First-principles data

[HSE06] Ca2Ga2GeO7 [P2_1, no. 4]: formation energy from the elements = -2.35 eV per atom
[r2SCAN] Ba2UO3N [Immm, no. 71]: formation energy from the elements = -2.85 eV per atom